Simulation summary

Compound	Functional	Shortest bond from adsorbate Al to surface Rh [Å]	Shortest bond from adsorbate Al to surface Al [Å]	Shortest bond from adsorbate N to surface Al [Å]	Shortest bond from adsorbate H to surface Rh [Å]	Al-N bond length within the adsorbate [Å]	C-N bond length within the adsorbate [Å]
AlH(N(CH₃)₂)2 surface species on (110)-oriented, Al/Rh-terminated RhAl	rev-vdW-DF2	2.45	2.69	2.20	1.66	1.91	1.48